compound  system  theory  remark  Arrhenius E_des for intact molecular desorption at 250 °C [eV]  log10 of the desorption prefactor of the molecularly adsorbed species in s⁻¹ at 250 °C  log10[k_des,mol (s⁻¹)] at 150 °C  log10[k_des,mol (s⁻¹)] at 250 °C  log10[k_des,mol (s⁻¹)] at 350 °C
amorphous SiO2 with 4.1×10¹⁴ OH/cm²  HfCl4 adsorbed on a full inhibitor layer of CF3COOH (bound by CF3COOH + OH* → C2O2F3* + H2O; 3.4 per nm²), less one molecule per cell,, lateral cell area: 1.45 nm²  transition-state theory on r²SCAN+rVV10  not checked against measurements; one patch of a glass that a learned potential made; the slab has a lower form; with estimated vibrations  0.96  17.8  6.4  8.6  10.0